Computed values

- Tl2ZnSnF6 (R-3): r²SCAN distance to the convex hull 71 meV per atom, cohesive energy 3.64 eV/atom, mass per unit volume 7.03 g/cc, E_form (SOC) -2.179 eV/atom
- orthorhombic GaMnYO5 (No. 55): r2SCAN+U distance to the convex hull 0.0 meV per atom, mass per unit volume 5.59 g/cc